DFT results

compound; symmetry; case; method; remark; result
Ni3PtCo(11-20) surface; No. 160; film thickness 3.9 Å; HSEsol; -; "N(E) within ~0.2 eV of E_F 0.258 states/eV per atom; spin polarization ratio near the Fermi energy -1.11 %; maximum atom-resolved spin moment 2.259 μ_B"
MnScSi(100) surface; No. 129; film thickness 3.7 Å; r2SCAN; -; "N(E) within ~0.2 eV of E_F 0.879 states/eV per atom; spin polarization ratio near the Fermi energy 21.90 %; maximum atom-resolved spin moment 3.081 μ_B"
Sn4Ni3Pt2(11-20) surface; No. 156; film thickness 4.2 Å; r2SCAN; -; N(E) within ~0.2 eV of E_F 0.677 states/eV per atom
YNbSi; P4/nmm; (100) surface, 7.9 Å film; r2SCAN; -; N(E) within ~0.2 eV of E_F 0.861 states/eV per atom
AlZnPtRu(110) surface; No. 216; film thickness 12.7 Å; rev-vdW-DF2; doubtful; N(E) within ~0.2 eV of E_F 0.532 states/eV per atom
Nb5Pd4Au; P4/mmm; -; r²SCAN+SOC; -; N(E) within ~0.2 eV of E_F 0.766 states/eV per atom
Ru6NbTi5(001) surface; No. 71; film thickness 19.5 Å; r²SCAN-L; -; N(E) within ~0.2 eV of E_F 0.525 states/eV per atom
IrNiCu2; P4mm; (110) surface, 5.5 Å film; HSE06; -; N(E) within ~0.2 eV of E_F 0.694 states/eV per atom
MoAl4; I4/m; (100) surface, 6.5 Å film; TM; -; N(E) within ~0.2 eV of E_F 0.575 states/eV per atom
Mo3NbS8; No. 8; isolated sheet, 1-layer; rVV10; -; N(E) within ~0.2 eV of E_F 0.329 states/eV per atom
Pd2Ga2Al; -; (10-10) film, about 11 Å thick (on the ordered crystal's own axes), with Zn for the outermost Ga; r2SCAN; -; N(E) within ~0.2 eV of E_F 0.401 states/eV per atom
InY2La; No. 119; -; rMS-RPBEl; -; "N(E) within ~0.2 eV of E_F 1.243 states/eV per atom; mean magnitude of the group velocity on the Fermi surface 2.534 10⁵ m/s"